When NdNi2Sb2 (P4/nmm) is calculated with r²SCAN, with a core hole, the average Ni 2p3/2 core-electron binding energy (CEBE) in the core-hole approach is 852.42 eV and the range of Ni 2p3/2 core-level binding energies across sites is 0.44 eV.